DFT results

formula & system & functional & remark & reaction energy for separately adsorbed reactants and products [eV] \\
\hline
the reaction Al(CH3O)(CH3)* → Al(CH3O)* + CH3* on Al-terminated D023-ZrAl3(110) & - & r2SCAN+rVV10//rev-vdW-DF2 & this method puts whole depositions too far uphill & 0.82 \\
surface reaction NH3_ads → NH2_ads + H_ads on Ir(111) with 7.8 × 10¹⁴ cm⁻² of preadsorbed Cl & A = 1.03 nm² & r2SCAN+rVV10//rev-vdW-DF2 & not checked against measurements; the layer rearranges into a higher form than its reference, and a lower one may exist; the search may have missed a lower arrangement of the layer & 1.54 \\
dissociation of adsorbed H2 into 2 H adatoms on Rh(211) at a Cp coverage of 2.2 nm⁻² & A = 1.78 nm² & optB88-vdW//rev-vdW-DF2 & not checked against measurements; the layer rearranges into a higher form than its reference, and a lower one may exist; it may split as it lands & -0.71 \\